Simulation summary

Compound & Symmetry & Method & Remark & Result \\
\hline
MnCoAs$_2$ & P$\bar{3}$m1, no. 164 & r2SCAN & - & net moment 1.07 μB/atom \\
Ga$_2$TaSbO$_8$ & Pc, no. 7 & r2SCAN & - & density 7.27 g/cm³; energy above competing phases 16 meV/atom; cohesive energy 5.43 eV/atom \\
MgSn$_2$F$_{10}$·2H$_2$O & P$\bar{1}$, no. 2 & r2SCAN+rVV10 & - & density 3.95 g/cm³; energy above competing phases -10 meV/atom; cohesive energy 4.14 eV/atom \\
(331)-oriented Na$_5$WSbSe$_8$ surface & Fdd2, no. 43 & r2SCAN+rVV10 & perhaps lowered by a distortion & surface energy 0.30 J/m2 \\
RhSn12Ge3O31Cl & Fmm2 & HSE06 & - & computed band gap 1.80 eV \\
MgHg$_4$S$_5$ & I$\bar{4}$, no. 82 & r2SCAN+rVV10 & - & energy of formation -0.48 eV/atom \\
Li$_2$Co$_3$O$_6$ & P$\bar{3}$m1, no. 164 & r2SCAN+U+rVV10 & - & net moment 0.00 μB/atom \\
(101)-oriented BeB$_2$O$_4$ surface & I$\bar{4}$2d, no. 122 & r2SCAN & - & surface energy 0.88 J/m2 \\